First-principles data

Crystal  System  Method  Remark  Result
low-density amorphous InGaZnO<sub>4</sub> (5.53 g/cm³)  O atom (bonded to 3 Ga; 2.83 Å from the defect) at interstitial H (charge +1; as a hydroxyl; nearest metals Ga at 2.4 Å, In at 2.7 Å, Ga at 2.8 Å, Zn at 2.9 Å and In at 3.5 Å)  HSE06 on r²SCAN geometries  such values missed their lab check; a learned potential made the glass  quadrupole coupling C_Q of ¹⁷O -4.30 MHz
amorphous SiO<sub>2</sub> with 4.1 OH/nm²  reaction O-H* + HfCp(OMe)3 → O-Hf(C5H5)(OMe)2* + MeOH (HfCp(OMe)3 = (cyclopentadienyl)trimethoxohafnium) at a full inhibitor layer of (dimethylamino)trimethylsilane (bound by SiMe3(NMe2) + H* → SiC3H9* + C2H7N; 2.8 per nm²), surface cell area 1.45 nm²  r²SCAN+rVV10  not checked against measurements; one patch of a glass that a learned potential made; the slab has a lower form  transition-state energy (relative to the separated reactants) 0.58 eV; activation barrier (from the adsorbed state) 1.32 eV; shift of the transition-state energy by the inhibitor (inhibited less uninhibited surface, each at its best site) 1.72 eV; reaction energy (from the separated reactants to the adsorbed products) 0.47 eV; reaction energy (from the separated reactants to the separated products) 0.79 eV